First-principles data

crystal; symmetry; method; remark; result
CsRbSe; #216; BEEF-vdW; -; effective mass of electrons 0.33 mₑ
ordered TiS1.25Te0.75; #156; rVV10; without LO-TO splitting; highest Γ-point phonon frequency 343 cm⁻¹